Within PBEsol on HSE06 geometries, C on Si's site next to N on O's site in alpha-quartz SiO2 (P3221) (charge 0, spin 1/2, about C1 symmetry, nucleus: O with 2 Si at 1.61 Å, 2.74 Å from the atom with the most spin) is found to have a ¹⁷O isotropic hyperfine coupling constant of -1.53 MHz, an anisotropic part b of the ¹⁷O hyperfine interaction (A∥ = a_iso + 2b) of -6.61 MHz, a ¹⁷O quadrupole coupling constant of -5.10 MHz and a Voronoi spin population of the atom of 0.038 electrons.
Within PBEsol on HSE06 geometries, Sn substituting for Hf (Sn_Hf) in m-hafnia (charge -1, spin 1/2, about C1 symmetry, nucleus: O with 3 Hf at 2.09 to 2.21 Å and 1 Sn at 2.36 Å, 2.36 Å from the atom with the most spin) (remark: this charge is never the stable one) is found to have a ¹⁷O isotropic hyperfine coupling constant of -52.0 MHz, an anisotropic part b of the ¹⁷O hyperfine interaction (A∥ = a_iso + 2b) of -5.64 MHz, a ¹⁷O quadrupole coupling constant of -1.50 MHz and a Voronoi spin population of the atom of 0.054 electrons.
Within HSE06 hybrid DFT, a vacant Al site (Va_Al) in θ-aluminum oxide (charge 0, spin 3/2, on the Al site with 4 O at a mean 1.77 Å, about C2 symmetry, nucleus: O with 3 Al at 1.80 to 1.93 Å, 3.06 Å from the atom with the most spin, mean of 2 alike) (remark: the ground state is unsure) is found to have a ¹⁷O isotropic hyperfine coupling constant of -16.9 MHz, an anisotropic part b of the ¹⁷O hyperfine interaction (A∥ = a_iso + 2b) of -26.6 MHz, a ¹⁷O quadrupole coupling constant of -6.77 MHz, a ηQ of 0.43, a Voronoi spin population of the atom of 0.486 electrons and a Ns↑ − Ns↓ in the atom's PAW sphere of 0.010 electrons.